With rev-vdW-DF2, we obtain for SnVPtS6 (Cm) (remark: doubtful: the cell and its end members may not have kept one structure) an energy of mixing ΔE_mix (reference states: SnPt2S6 and SnV2S6, both in space group C2/m) of 44.38 meV per atom.